| Compound | Theory | Remark | Defect segregation energy with respect to bulk NiSi (negative = bound) [eV] |
|---|---|---|---|
| diffusion of the pair of substitutional W and a vacancy on Si sites along the (110) twin boundary in MnP-type NiSi | r2SCAN | not checked against measurements | -1.83 |